Calculated properties

- titanium vanadium oxide Ti2VO5 [Cc, no. 9]: r2SCAN+U incompressibility 187 GPa
- NaNi3O6 [Cm]: r2SCAN+U+rVV10 incompressibility 78 GPa